First-principles data

r²SCAN run on tetragonal GdMo₂Al₄ intermetallic (I4/mmm) finished: unscreened free-carrier plasma energy ħω_p = 3.57 eV, minimum principal-axis bare plasma energy ħω_p,min = 3.38 eV, lowest plasmon energy ħω_pl = 16.89 eV, solar-weighted absorptance of an optically thick sample = 46 %, luminous transmittance T_lum for a 10 nm thin film = 27 %, spectral width of the indefinite-permittivity range = 0.00 eV
r²SCAN run on orthorhombic yttrium zirconium copper silicide Y₂ZrCu₄Si₄ (Immm) finished: unscreened free-carrier plasma energy ħω_p = 3.25 eV, minimum principal-axis bare plasma energy ħω_p,min = 2.84 eV, lowest plasmon energy ħω_pl = 16.23 eV, solar-weighted absorptance of an optically thick sample = 49 %, luminous transmittance T_lum for a 10 nm thin film = 22 %, spectral width of the indefinite-permittivity range = 0.00 eV
r²SCAN run on orthorhombic SrSbS₃ (Pnma) finished: unscreened free-carrier plasma energy ħω_p = 2.16 eV, minimum principal-axis bare plasma energy ħω_p,min = 1.40 eV, lowest plasmon energy ħω_pl = 16.95 eV, solar-weighted absorptance of an optically thick sample = 69 %, luminous transmittance T_lum for a 10 nm thin film = 58 %, spectral width of the indefinite-permittivity range = 0.00 eV
r²SCAN run on La2Au5Si3 (Ibam) finished: unscreened free-carrier plasma energy ħω_p = 3.52 eV, minimum principal-axis bare plasma energy ħω_p,min = 3.41 eV, lowest plasmon energy ħω_pl = 12.71 eV, plasmonic quality factor −ε1/ε2 at 633 nm = 0.03, solar-weighted absorptance of an optically thick sample = 41 %, luminous transmittance T_lum for a 10 nm thin film = 31 %
r²SCAN run on SrMg2Pt2 (I4/mmm) finished: unscreened free-carrier plasma energy ħω_p = 5.20 eV, minimum principal-axis bare plasma energy ħω_p,min = 4.18 eV, lowest plasmon energy ħω_pl = 7.04 eV, solar-weighted absorptance of an optically thick sample = 42 %, luminous transmittance T_lum for a 10 nm thin film = 30 %, spectral width of the indefinite-permittivity range = 0.00 eV
r²SCAN run on monoclinic NiGa intermetallic (C2/m) finished: unscreened free-carrier plasma energy ħω_p = 4.91 eV, minimum principal-axis bare plasma energy ħω_p,min = 3.39 eV, lowest plasmon energy ħω_pl = 15.80 eV, plasmonic quality factor −ε1/ε2 at 633 nm = 0.33, solar-weighted absorptance of an optically thick sample = 41 %, luminous transmittance T_lum for a 10 nm thin film = 36 %
r²SCAN run on orthorhombic Pd₆Cu₂Zn intermetallic (Fmmm) finished: unscreened free-carrier plasma energy ħω_p = 6.14 eV, minimum principal-axis bare plasma energy ħω_p,min = 5.69 eV, plasmonic quality factor −ε1/ε2 at 633 nm = 0.63, solar-weighted absorptance of an optically thick sample = 32 %, luminous transmittance T_lum for a 10 nm thin film = 28 %, spectral width of the indefinite-permittivity range = 0.00 eV
r²SCAN run on tetragonal SrRh₂Zn₂ intermetallic (I4/mmm) finished: unscreened free-carrier plasma energy ħω_p = 3.92 eV, minimum principal-axis bare plasma energy ħω_p,min = 3.31 eV, lowest plasmon energy ħω_pl = 11.26 eV, plasmonic quality factor −ε1/ε2 at 633 nm = 0.05, solar-weighted absorptance of an optically thick sample = 42 %, luminous transmittance T_lum for a 10 nm thin film = 21 %
r²SCAN run on orthorhombic NbMoNi₆ intermetallic (Pmm2) finished: unscreened free-carrier plasma energy ħω_p = 3.23 eV, minimum principal-axis bare plasma energy ħω_p,min = 2.21 eV, lowest plasmon energy ħω_pl = 9.91 eV, solar-weighted absorptance of an optically thick sample = 38 %, luminous transmittance T_lum for a 10 nm thin film = 10 %, spectral width of the indefinite-permittivity range = 0.00 eV
r²SCAN run on monoclinic scandium platinum gallium germanide ScPtGaGe (C2/m) finished: unscreened free-carrier plasma energy ħω_p = 3.80 eV, minimum principal-axis bare plasma energy ħω_p,min = 3.34 eV, lowest plasmon energy ħω_pl = 16.02 eV, solar-weighted absorptance of an optically thick sample = 45 %, luminous transmittance T_lum for a 10 nm thin film = 21 %, spectral width of the indefinite-permittivity range = 0.00 eV
r²SCAN run on orthorhombic yttrium zinc silicide Y₂Zn₅Si (Cmcm) finished: unscreened free-carrier plasma energy ħω_p = 3.39 eV, minimum principal-axis bare plasma energy ħω_p,min = 2.26 eV, lowest plasmon energy ħω_pl = 13.86 eV, plasmonic quality factor −ε1/ε2 at 633 nm = 0.09, solar-weighted absorptance of an optically thick sample = 43 %, luminous transmittance T_lum for a 10 nm thin film = 26 %
r²SCAN run on orthorhombic Y₂Ni₄Ga₃ intermetallic (Cmce) finished: unscreened free-carrier plasma energy ħω_p = 3.42 eV, minimum principal-axis bare plasma energy ħω_p,min = 3.16 eV, lowest plasmon energy ħω_pl = 14.66 eV, plasmonic quality factor −ε1/ε2 at 633 nm = 0.23, solar-weighted absorptance of an optically thick sample = 39 %, luminous transmittance T_lum for a 10 nm thin film = 27 %
r²SCAN run on Ca2Ni2Zn (Immm) finished: unscreened free-carrier plasma energy ħω_p = 4.63 eV, minimum principal-axis bare plasma energy ħω_p,min = 3.91 eV, lowest plasmon energy ħω_pl = 6.16 eV, plasmonic quality factor −ε1/ε2 at 633 nm = 0.26, solar-weighted absorptance of an optically thick sample = 41 %, luminous transmittance T_lum for a 10 nm thin film = 32 %
r²SCAN run on CaAu3Ga (Pa-3) finished: unscreened free-carrier plasma energy ħω_p = 2.61 eV, lowest plasmon energy ħω_pl = 11.04 eV, plasmonic quality factor −ε1/ε2 at 633 nm = 0.56, solar-weighted absorptance of an optically thick sample = 33 %, luminous transmittance T_lum for a 10 nm thin film = 24 %, mean interband ε″ (800–2500 nm) = 53
r²SCAN run on orthorhombic HfCuZn₂ intermetallic (Cmcm) finished: unscreened free-carrier plasma energy ħω_p = 4.30 eV, minimum principal-axis bare plasma energy ħω_p,min = 3.64 eV, lowest plasmon energy ħω_pl = 14.37 eV, plasmonic quality factor −ε1/ε2 at 633 nm = 0.05, solar-weighted absorptance of an optically thick sample = 41 %, luminous transmittance T_lum for a 10 nm thin film = 22 %
r²SCAN run on orthorhombic La₃Ir₃Zn₂ intermetallic (Cmcm) finished: unscreened free-carrier plasma energy ħω_p = 2.67 eV, minimum principal-axis bare plasma energy ħω_p,min = 2.32 eV, lowest plasmon energy ħω_pl = 13.02 eV, solar-weighted absorptance of an optically thick sample = 42 %, luminous transmittance T_lum for a 10 nm thin film = 19 %, spectral width of the indefinite-permittivity range = 0.00 eV
r2SCAN+rVV10 run on rhombohedral Y₈Ga₃Te₄S (R3̄m) finished: unscreened free-carrier plasma energy ħω_p = 2.00 eV, minimum principal-axis bare plasma energy ħω_p,min = 1.78 eV, lowest plasmon energy ħω_pl = 15.28 eV, solar-weighted absorptance of an optically thick sample = 58 %, luminous transmittance T_lum for a 10 nm thin film = 47 %, spectral width of the indefinite-permittivity range = 0.00 eV
r2SCAN+rVV10 run on Cu3GaTe4 (R3m) finished: unscreened free-carrier plasma energy ħω_p = 3.51 eV, minimum principal-axis bare plasma energy ħω_p,min = 2.84 eV, lowest plasmon energy ħω_pl = 15.33 eV, solar-weighted absorptance of an optically thick sample = 57 %, luminous transmittance T_lum for a 10 nm thin film = 71 %, spectral width of the indefinite-permittivity range = 0.00 eV
r²SCAN run on hexagonal YAuIn intermetallic (P6̄2m) finished: unscreened free-carrier plasma energy ħω_p = 3.41 eV, minimum principal-axis bare plasma energy ħω_p,min = 1.73 eV, lowest plasmon energy ħω_pl = 12.38 eV, solar-weighted absorptance of an optically thick sample = 42 %, luminous transmittance T_lum for a 10 nm thin film = 25 %, spectral width of the indefinite-permittivity range = 0.30 eV
r²SCAN run on cubic PdAu₇ intermetallic (Fm3̄m) finished: unscreened free-carrier plasma energy ħω_p = 6.85 eV, lowest plasmon energy ħω_pl = 21.02 eV, plasmonic quality factor −ε1/ε2 at 633 nm = 1.0, solar-weighted absorptance of an optically thick sample = 27 %, luminous transmittance T_lum for a 10 nm thin film = 37 %, mean interband ε″ (800–2500 nm) = 29
r²SCAN run on tetragonal Sc₅Ni₄Rh intermetallic (P4/mmm) finished: unscreened free-carrier plasma energy ħω_p = 5.50 eV, minimum principal-axis bare plasma energy ħω_p,min = 5.38 eV, lowest plasmon energy ħω_pl = 13.00 eV, plasmonic quality factor −ε1/ε2 at 633 nm = 0.29, solar-weighted absorptance of an optically thick sample = 41 %, luminous transmittance T_lum for a 10 nm thin film = 50 %
r²SCAN run on cubic CaYIr₄ intermetallic (F4̄3m) finished: unscreened free-carrier plasma energy ħω_p = 3.45 eV, plasmonic quality factor −ε1/ε2 at 633 nm = 0.45, solar-weighted absorptance of an optically thick sample = 32 %, luminous transmittance T_lum for a 10 nm thin film = 13 %, mean interband ε″ (800–2500 nm) = 56
r²SCAN run on tetragonal HfMoIr₆ intermetallic (P4/mmm) finished: unscreened free-carrier plasma energy ħω_p = 5.20 eV, minimum principal-axis bare plasma energy ħω_p,min = 5.12 eV, solar-weighted absorptance of an optically thick sample = 36 %, luminous transmittance T_lum for a 10 nm thin film = 9 %, spectral width of the indefinite-permittivity range = 0.00 eV, mean interband ε″ (800–2500 nm) = 41
r²SCAN run on orthorhombic YPdPtAu intermetallic (Pmmm) finished: unscreened free-carrier plasma energy ħω_p = 3.17 eV, minimum principal-axis bare plasma energy ħω_p,min = 2.97 eV, lowest plasmon energy ħω_pl = 12.55 eV, solar-weighted absorptance of an optically thick sample = 43 %, luminous transmittance T_lum for a 10 nm thin film = 15 %, spectral width of the indefinite-permittivity range = 0.00 eV